PBEsol predicts that Mn3Fe2Co2 (R-3m) has a single-crystal elastic constant C33 of 625.0 GPa, a single-crystal elastic constant C44 of 146.5 GPa, a Poisson's ratio from the Hill-averaged bulk and shear moduli of 0.269, a polycrystalline longitudinal elastic wave velocity vl of 7.569 km s⁻¹, a vt (polycrystal) of 4.255 km s⁻¹ and a Debye temperature from elastic constants of 653.0 K.
PBEsol predicts that Zn4Ni2Y (P4_2/mnm) has a single-crystal elastic constant C33 of 182.4 GPa, a single-crystal elastic constant C44 of 45.32 GPa, a Poisson's ratio from the Hill-averaged bulk and shear moduli of 0.357, a polycrystalline longitudinal elastic wave velocity vl of 4.734 km s⁻¹, a vt (polycrystal) of 2.230 km s⁻¹ and a Debye temperature from elastic constants of 305.5 K.
PBEsol predicts that PbSn4STe4 (I4/mmm) has a single-crystal elastic constant C33 of 129.4 GPa, a single-crystal elastic constant C44 of 13.71 GPa and a Poisson's ratio from the Hill-averaged bulk and shear moduli of 0.260.
PBEsol predicts that NbTa2Hf2C5 (I4/mmm) has a single-crystal elastic constant C33 of 685.4 GPa, a single-crystal elastic constant C44 of 184.7 GPa, a Poisson's ratio from the Hill-averaged bulk and shear moduli of 0.207, a polycrystalline longitudinal elastic wave velocity vl of 6.831 km s⁻¹, a vt (polycrystal) of 4.150 km s⁻¹ and a Debye temperature from elastic constants of 606.4 K.
HSE06 gives La4AsTe3 (I4/mmm) a single-crystal elastic constant C33 of 145.1 GPa, a single-crystal elastic constant C44 of 16.84 GPa and a Poisson's ratio from the Hill-averaged bulk and shear moduli of 0.286.
PBEsol predicts that Rh2Mg2Sr (I4/mmm) has a single-crystal elastic constant C33 of 114.4 GPa, a single-crystal elastic constant C44 of 29.43 GPa and a Poisson's ratio from the Hill-averaged bulk and shear moduli of 0.324.
PBEsol gives AlRu4Nb3 (P4/mmm) a single-crystal elastic constant C33 of 319.6 GPa, a single-crystal elastic constant C44 of 82.68 GPa, a Poisson's ratio from the Hill-averaged bulk and shear moduli of 0.339, a polycrystalline longitudinal elastic wave velocity vl of 6.021 km s⁻¹, a vt (polycrystal) of 2.971 km s⁻¹ and a Debye temperature from elastic constants of 403.1 K.
PBEsol predicts that Al6Cu3Ir (P3m1) has a single-crystal elastic constant C33 of 313.2 GPa, a single-crystal elastic constant C44 of 74.32 GPa, a Poisson's ratio from the Hill-averaged bulk and shear moduli of 0.238, a polycrystalline longitudinal elastic wave velocity vl of 6.223 km s⁻¹, a vt (polycrystal) of 3.649 km s⁻¹ and a Debye temperature from elastic constants of 490.0 K.
PBEsol predicts that La5As4S (I4/mmm) has a single-crystal elastic constant C33 of 178.6 GPa, a single-crystal elastic constant C44 of 28.24 GPa, a Poisson's ratio from the Hill-averaged bulk and shear moduli of 0.259, a polycrystalline longitudinal elastic wave velocity vl of 4.632 km s⁻¹, a vt (polycrystal) of 2.643 km s⁻¹ and a Debye temperature from elastic constants of 288.9 K.
PBEsol gives Ti4InSnC2 (P-6m2) a single-crystal elastic constant C33 of 269.2 GPa, a single-crystal elastic constant C44 of 100.6 GPa, a Poisson's ratio from the Hill-averaged bulk and shear moduli of 0.206, a polycrystalline longitudinal elastic wave velocity vl of 6.663 km s⁻¹, a vt (polycrystal) of 4.055 km s⁻¹ and a Debye temperature from elastic constants of 545.5 K.
PBEsol gives Nb2Ta3V2C7 (R3m) a single-crystal elastic constant C33 of 554.1 GPa, a single-crystal elastic constant C44 of 252.2 GPa and a Poisson's ratio from the Hill-averaged bulk and shear moduli of 0.228.
PBEsol gives NbCaB4 (P6/mmm) a single-crystal elastic constant C33 of 363.8 GPa, a single-crystal elastic constant C44 of 168.4 GPa, a Poisson's ratio from the Hill-averaged bulk and shear moduli of 0.132, a polycrystalline longitudinal elastic wave velocity vl of 9.704 km s⁻¹, a vt (polycrystal) of 6.318 km s⁻¹ and a Debye temperature from elastic constants of 949.4 K.
PBEsol predicts that SnRh3 (Fmmm) (remark: doubtful: it relaxed to a cell whose proportions differ from the given one's by over 8%) has a single-crystal elastic constant C33 of 330.6 GPa, a single-crystal elastic constant C44 of 113.3 GPa, a Poisson's ratio from the Hill-averaged bulk and shear moduli of 0.327, a polycrystalline longitudinal elastic wave velocity vl of 5.451 km s⁻¹, a vt (polycrystal) of 2.767 km s⁻¹ and a Debye temperature from elastic constants of 375.4 K.
PBEsol predicts that Ti3ZrHfN5 (I4mm) has a single-crystal elastic constant C33 of 578.2 GPa, a single-crystal elastic constant C44 of 143.0 GPa and a Poisson's ratio from the Hill-averaged bulk and shear moduli of 0.234.
PBEsol gives Bi2La3Te (P-3m1) a single-crystal elastic constant C33 of 75.47 GPa, a single-crystal elastic constant C44 of 48.28 GPa, a Poisson's ratio from the Hill-averaged bulk and shear moduli of 0.277, a polycrystalline longitudinal elastic wave velocity vl of 3.493 km s⁻¹, a vt (polycrystal) of 1.940 km s⁻¹ and a Debye temperature from elastic constants of 197.8 K.
PBEsol predicts that Pd2PtTe6 (R-3) has a single-crystal elastic constant C33 of 77.64 GPa, a single-crystal elastic constant C44 of 34.33 GPa, a Poisson's ratio from the Hill-averaged bulk and shear moduli of 0.286, a polycrystalline longitudinal elastic wave velocity vl of 3.522 km s⁻¹, a vt (polycrystal) of 1.927 km s⁻¹ and a Debye temperature from elastic constants of 221.6 K.
PBEsol predicts that W4Rh5Zn (P4/mmm) has a single-crystal elastic constant C33 of 428.5 GPa, a single-crystal elastic constant C44 of 180.1 GPa, a Poisson's ratio from the Hill-averaged bulk and shear moduli of 0.279, a polycrystalline longitudinal elastic wave velocity vl of 5.626 km s⁻¹, a vt (polycrystal) of 3.113 km s⁻¹ and a Debye temperature from elastic constants of 426.5 K.
PBEsol gives LaZrNi4Ga2 (P-6m2) a single-crystal elastic constant C33 of 149.6 GPa, a single-crystal elastic constant C44 of 30.53 GPa and a Poisson's ratio from the Hill-averaged bulk and shear moduli of 0.352.
PBEsol predicts that Th3Pt4 (R-3) has a single-crystal elastic constant C33 of 197.5 GPa, a single-crystal elastic constant C44 of 35.12 GPa and a Poisson's ratio from the Hill-averaged bulk and shear moduli of 0.405.
PBEsol predicts that Sc3GeN (P4/mbm) has a single-crystal elastic constant C33 of 221.1 GPa, a single-crystal elastic constant C44 of 73.85 GPa, a Poisson's ratio from the Hill-averaged bulk and shear moduli of 0.242, a polycrystalline longitudinal elastic wave velocity vl of 7.016 km s⁻¹, a vt (polycrystal) of 4.092 km s⁻¹ and a Debye temperature from elastic constants of 535.5 K.
PBEsol predicts that Rh2LaP2 (I4/mmm) has a single-crystal elastic constant C33 of 283.6 GPa, a single-crystal elastic constant C44 of 86.65 GPa, a Poisson's ratio from the Hill-averaged bulk and shear moduli of 0.299, a polycrystalline longitudinal elastic wave velocity vl of 5.828 km s⁻¹, a vt (polycrystal) of 3.120 km s⁻¹ and a Debye temperature from elastic constants of 407.3 K.
HSEsol predicts that CoTi3Zr3Se2 (P-62m) has a single-crystal elastic constant C33 of 263.4 GPa, a single-crystal elastic constant C44 of 114.3 GPa and a Poisson's ratio from the Hill-averaged bulk and shear moduli of 0.252.
rVV10 gives Hf2SiAsTe2 (P-4m2) a single-crystal elastic constant C33 of 47.16 GPa, a single-crystal elastic constant C44 of 18.63 GPa and a Poisson's ratio from the Hill-averaged bulk and shear moduli of 0.229.
PBEsol predicts that NiCuLaGe2 (P4/nmm) has a single-crystal elastic constant C33 of 177.0 GPa, a single-crystal elastic constant C44 of 74.93 GPa, a Poisson's ratio from the Hill-averaged bulk and shear moduli of 0.278, a polycrystalline longitudinal elastic wave velocity vl of 5.008 km s⁻¹, a vt (polycrystal) of 2.778 km s⁻¹ and a Debye temperature from elastic constants of 357.8 K.